First-principles data

Within PBE+D3, CuZnCl4 (space group P-4m2, no. 115) (-2.25% biaxial strain in (001), no Poisson relaxation) is found to have a D(E) averaged from about 0.2 eV below to about 0.2 eV above EF of 0.404 states/eV per atom, a spin polarization near the Fermi level of -90.12 % and a largest single-site spin moment (m_max) of 0.481 μB.
SnMoSe4 (space group P2/m, no. 10) (using the SnMoS4 cell parameters) was studied in rev-vdW-DF2, where its D(E) averaged from about 0.2 eV below to about 0.2 eV above EF equals 0.544 states/eV per atom.
Within optB88-vdW, ditungsten nitride (space group P-31m, no. 162) (+2% biaxial strain in (0001), no Poisson relaxation) (remark: doubtful) is found to have a D(E) averaged from about 0.2 eV below to about 0.2 eV above EF of 0.516 states/eV per atom.
RhCu2Al6 (space group C2/m, no. 12) was studied in DFT (r2SCAN), where its D(E) averaged from about 0.2 eV below to about 0.2 eV above EF equals 0.265 states/eV per atom.
Within WC, HfMoCN (space group P3m1, no. 156) is found to have a D(E) averaged from about 0.2 eV below to about 0.2 eV above EF of 0.357 states/eV per atom and a mean Fermi velocity ⟨vF⟩ of 3.951 10⁵ m/s.
Within DFT (LDA), CsCl-type TiRh is found to have a D(E) averaged from about 0.2 eV below to about 0.2 eV above EF of 1.352 states/eV per atom and a mean Fermi velocity ⟨vF⟩ of 3.575 10⁵ m/s.
Within DFT (PBEsol), molybdenum monoarsenide (space group I41md, no. 109) ((001) plane strained biaxially by +1%) is found to have a D(E) averaged from about 0.2 eV below to about 0.2 eV above EF of 0.696 states/eV per atom, a mean Fermi velocity ⟨vF⟩ of 3.528 10⁵ m/s, a total energy per atom referenced to zero strain of 3.155 meV atom⁻¹ and a ⟨σ∥⟩ (tension positive) of 3.164 GPa.
Within DFT (LDA), TlIn3SbBi3 (space group Amm2, no. 38) ((001) plane strained biaxially by -1.5%) (remark: doubtful) is found to have a D(E) averaged from about 0.2 eV below to about 0.2 eV above EF of 0.300 states/eV per atom.
TiPd (space group R-3m, no. 166) was studied in SCAN (remark: doubtful), where its D(E) averaged from about 0.2 eV below to about 0.2 eV above EF equals 1.173 states/eV per atom.
LaYPt4Si4 (space group Cmmm, no. 65) (+0.5% [100] uniaxial strain) was studied in optB88-vdW, where its D(E) averaged from about 0.2 eV below to about 0.2 eV above EF equals 0.360 states/eV per atom.
Within DFT (PBE), FeNiTe2 (space group P-3m1, no. 164) ((10-10) plane strained biaxially by -1.5%) is found to have a D(E) averaged from about 0.2 eV below to about 0.2 eV above EF of 0.916 states/eV per atom and a mean Fermi velocity ⟨vF⟩ of 3.124 10⁵ m/s.
Within DFT (PBE), Ga3PNSb (space group P3m1, no. 156) (remark: doubtful) is found to have a D(E) averaged from about 0.2 eV below to about 0.2 eV above EF of 0.180 states/eV per atom.